First-principles data

Formula & Symmetry & Theory & Remark & ΔH$_{mix}$ relative to Mo$_{4}$ReS$_{9}$Te (Cm) and W$_{4}$ReS$_{9}$Te (Cm) [meV per atom] \\
\hline
ReW$_{2}$Mo$_{2}$S$_{9}$Te & Cm & HSEsol & doubtful: it includes the strain energy of another functional's geometry & 0.375 \\